Computed values

1. a free-standing (-111) film of 6 cation layers cut from monoclinic (P21/c) HfO2, bare, doped with 1 Mg for Hf and 1 O vacancy per 44 Å² cell, dopants in the middle layers: r2SCAN+rVV10 (remark: not checked against measurements) solution energy (taking up rock-salt MgO and giving off monoclinic HfO2) 2.2 eV per Mg, magnitude of the change on doping in the vacuum-level step 0.20 eV
2. a free-standing (10-10) film of 8 cation layers cut from α (corundum, R-3c) Al2O3, indexed on a 4.8 × 4.8 × 13.0 Å cell, 2×1 cell, bare, doped with 2 Mg for Al and 1 O vacancy per 123 Å² cell, dopants in the second cation layer: r2SCAN on r2SCAN+rVV10 geometries (remark: not checked against measurements; includes a move of the O vacancy to the surface) solution energy (taking up rock-salt MgO and giving off corundum) 0.257 eV per Mg, change on doping in the vacuum-level step (face near the dopants minus far face) 0.10 eV